DFT results

[HSE06] Ba6BiP3 [P21/m]: calculated lowest direct bandgap = 0.97 eV
[r2SCAN] triclinic Al₁₃Fe₂ [P1̄, no. 2]: maximum on-site magnetic moment = 2.06 Bohr magnetons, volume magnetization μ0M = 0.00 T, abs((N_↑ − N_↓)/(N_↑ + N_↓)) at EF = 0.00 %, energetic preference for ferromagnetism over the lowest-lying alternative ordering = -20 meV per magnetic atom